Calculated properties

| compound | space group | system | functional | atomic spin population (Voronoi partitioning) [electrons] |
|---|---|---|---|---|
| 4H-SiC | P63mc | B on Si's site next to interstitial C, 4H polytype, charge 0, spin 1/2, on the hexagonal site of Si, about Cs symmetry, nucleus: Si with 4 C at 1.86 to 1.89 Å, 2.65 Å from the atom with the most spin, mean of 2 alike | DD-PBE0 on HSE06 geometries | 0.032 |